1. Cr at the coincidence interface of Cu(111) with N-terminated TiN(111), one solute atom per 0.66 nm², matched at 4:3 surface cells, rotated by 30°, TiN strained by -2.4% and -2.4%: r²SCAN (remark: not checked against measurements; an idealized interface, with no sites tried inside the TiN; the two sides sheared, so it depends on the coverage) E_seg^FS, solute from a bulk substitutional site in Cu to the TiN fracture surface (negative = binding) -2.20 eV